{"compound": "YCuTeS", "space_group": "P3m1", "system": "start: r²SCAN, carriers: both", "method": "G0W0 from r2SCAN", "hole mass mh at the G_0W_0 level (max. over directions) [m0]": 0.94, "assured DOS mass md* for holes from G₀W₀ [m0]": 0.36, "hole complexity factor (G0W0)": 1.1, "assured Nv*K* for holes from single-shot GW": 1.1}